DFT results

At the r2SCAN level, interstitial hydrogen adjacent to zinc-site lithium (H(i)–Li(Zn)) in ZnGaInO4 (#10) (Ga and Zn ordered in rows, charge 0, C1 symmetry, local vibrational mode: the 2nd highest of 3, a bend or wag of H across its bond to O) shows a kinetic energy distribution (KED) fraction for the H atom in the defect of 0.94 and a kinetic energy distribution (KED) fraction for the Li atom in the defect of 0.03. At the r2SCAN+rVV10 level, the reaction EtOH → OEt* + H* (by O-H scission, opening one of the surface's Si-O bonds; EtOH = ethanol) on amorphous SiO2 with 4.1 OH per nm² (1.45 nm² cell) (remark: one patch of a glass that a learned potential made; the slab has a lower form) shows a q_Bader of the reacting Si atom at the transition state of 3.35 e and a q_Bader of the reacting H atom at the transition state of 0.66 e. At the r2SCAN-D4/SMD//B3LYP-D4 level, Si–H bond oxidation in SiHF2-H by aqueous HO2⁻ (explicit solvation by 3 extra waters, 1 molar etchant, oxidation in more than one elementary step) (remark: this method missed its lab check; the change with temperature is unreliable) shows a log10(k_Eyring/s⁻¹) per bond at 80 °C with 1 mol/L etchant of 1.4. According to rev-vdW-DF2, BH2OC(CH3)(CHC(CH3)(O)) on the (10-11) surface of ruthenium (remark: some starts fell apart, so it may be short-lived) has a smallest bond length between B of the adsorbate and Ru of the surface of 2.14 angstrom, a smallest bond length between H of the adsorbate and Ru of the surface of 1.72 angstrom, a smallest bond length between C of the adsorbate and Ru of the surface of 2.18 angstrom, a smallest bond length between O of the adsorbate and Ru of the surface of 1.99 angstrom, a maximum B-H bond length within the adsorbate of 1.45 angstrom and a d(B–O) in the adsorbate of 1.38 angstrom. According to DD-r2SCAN, hafnium-site yttrium (YHf) in o-HfO2 (#29) (total magnetic moment 1 μB for q = 0 and 0 μB for q = -1) (remark: the same atoms are lower as another defect; the host itself traps this carrier about as well) has an acceptor ionization energy (0/1-) of 1.00 eV and a (0/1-) CTL below the CBM of 5.88 eV. According to r2SCAN ΔSCF, interstitial hydrogen adjacent to carbon-site boron (H(i)–B(C)) in 4H-SiC (#186) (4H polytype, charge 0, on the C site with 4 Si at 1.89 Å, atom: Si with 3 C at 1.88 to 1.91 Å and 1 B at 1.94 Å, 1.9 Å from the defect) (remark: such values missed their lab check; the frozen core may make Si's shifts 10 to 20% too large) has a silicon 2p core-electron binding energy minus its value at the same site in the defect-free lattice of -0.48 eV, a Si 2p core-level shift with respect to the site-averaged pristine bulk value of -0.47 eV, a Si 2p initial-state CLS vs. the equivalent site in defect-free bulk of -0.42 eV and a final-state term of the Si 2p CLS (referenced to the equivalent site in the defect-free bulk) of -0.06 eV. At the RPBE//rev-vdW-DF2 level, conversion of surface-bound cyclo[C(CHCH2)CHCH(O)CHCHCH] to cyclo[C(CCH2)CHCH(O)CHCHCH] by O adatoms, with OH* as co-product, on Mo(111) (remark: not checked against measurements) shows a reaction energy relative to isolated adsorbed species, without coadsorbate interactions of 0.46 eV. According to PBEsol, copper-vacancy-assisted migration of copper-site germanium in Cu (#225) (path: the lowest for long-range travel) (remark: a rival form or path lies close; this method missed its lab check) has a volume of migration, defined as +∂Em/∂p of 1.8 Å^3, a strain derivative of the migration barrier for biaxial strain in the (111) plane (tensile positive), minimum over orientations of -29 meV/%, a strain derivative of the migration barrier for biaxial strain in the (111) plane (tensile positive), maximum over orientations of -16 meV/%, a minimum strain derivative of the migration barrier over orientations, uniaxial stress along [100] (tensile strain positive) of -58 meV/% and a max. dE_m/dε over orientations (uniaxial stress ∥ [100], tensile ε > 0) of 24 meV/%. According to transition-state theory on rev-vdW-DF2//r2SCAN+rVV10, the reaction Si2H5* → SiH(SiH3)* + H* (decomposition of an adsorbed fragment; the group's H moves to a surface Si atom that is two bonds from its site, and its Si atom bonds to a surface Si atom that is two bonds from its site) at the two atoms of one dimer (Si-Si2H5 and Si-H) on otherwise clean Si(001)-2×1 (2.36 nm² cell) (remark: r2SCAN+rVV10 missed its lab check on barriers; a bare dimer is flat rather than buckled in some state; a lower path may exist; other bonds change too) has a log10 of the rate coefficient for crossing the barrier, in s⁻¹, at 400 °C of 4.8, a log10 of the rate coefficient for crossing the barrier, in s⁻¹, at 600 °C of 7.0, a log10 of the rate coefficient for crossing the barrier, in s⁻¹, at 800 °C of 8.3 and a log10 of the rate coefficient for crossing the barrier, in s⁻¹, at 1000 °C of 9.2. According to RPBE//r2SCAN+rVV10, the reaction Zn* + CO(g) → Zn(CO)* at a top Zn atom (originally bonded to 4 F and 1 O) on fluorinated w-ZnO(10-10) (11.9 F/nm²) (in-plane supercell area: 1.34 nm2) (remark: not checked against measurements; the surface is metastable, as it has a lower form) has an energy of reaction for ligand uptake of 0.21 eV. At the optB88-vdW//rev-vdW-DF2 level, the surface reaction C6H6(ads) → cyclo[CCHCHCHCHCH](ads) + H(ads) on Ni(111) (remark: not checked against measurements) shows a reaction energy relative to isolated adsorbed species, without coadsorbate interactions of 0.80 eV. At the PBEsol on r2SCAN+rVV10 geometries level, a (0001) slab in vacuum with 5 cation layers cleaved from bulk wurtzite GaN (space group P6_3mc) (before adsorption) (remark: not checked against measurements; unsure, as the film's gap is nearly or fully closed in r2SCAN+rVV10; includes the effect of the field from its faces' net charge; it may have no barrier to the lower form; only metastable) shows a surface excess energy per unit area relative to the parent crystal, averaged over both sides of 3.031 J m-2 and an energy relative to bulk wurtzite (P63mc) of 664.7 meV per cation. At the scalar-relativistic r2SCAN level, the As + In system (two neutral atoms in free space) (lowest state found, E_int/Vnn, with Vnn the nuclear repulsion energy) (remark: not checked against measurements) shows a φ(r = 0.3 Å) of 0.126, a φ(r = 0.35 Å) of 0.0993, a φ(r = 0.4 Å) of 0.0802, a φ(r = 0.45 Å) of 0.0639, a φ(r = 0.5 Å) of 0.0507 and a φ(r = 0.6 Å) of 0.0336. At the RPBE//rev-vdW-DF2 level, the reaction Ti(N(CH3)2)3Cp(g) + 2 SiH2I2(g) → TiSi2(s) + CpH(g) + 3 CH3NCH2(g) + H2(g) + 4 HI(g) (remark: this method missed its lab check, putting depositions too far uphill) shows an electronic contribution to the reaction energy of 5.52 eV, a free energy change of the reaction at 200 °C, 1 bar of each gas of 0.88 eV, a free energy change of the reaction at 300 °C, 1 bar of each gas of 0.04 eV and a free energy change of the reaction at 400 °C, 1 bar of each gas of -0.79 eV. According to ωB97X-D3(BJ), gaseous NiOI⁺ (singlet, rearranged, cation of: iodooxonickel) (remark: lacks the spin-orbit correction) has a harmonic normal-mode frequency no. 1 of 3 counted from the lowest of 146 cm-1, a harmonic normal-mode frequency no. 2 of 3 counted from the lowest of 455 cm-1 and a harmonic normal-mode frequency no. 3 of 3 counted from the lowest of 672 cm-1. At the RPBE level, Au ad-cluster of 4 atoms on Al(111) (putative global minimum, unreacted with the surface) (remark: the same calculation in r2SCAN+rVV10 missed its lab check; a larger cell may hold a lower, longer shape) shows an energy released per atom when isolated adatoms aggregate into the cluster (positive if exothermic) of 0.01 eV, a reaction energy for cluster(N) → cluster(N−1) + isolated adatom, all adsorbed of -0.03 eV, a per-atom energy with the bulk metal as zero of -0.43 eV, a binding energy per atom relative to free atoms (positive = bound) of 2.89 eV and an energy cost of dividing into two surface-bound clusters with 2 and 2 atoms of -0.08 eV.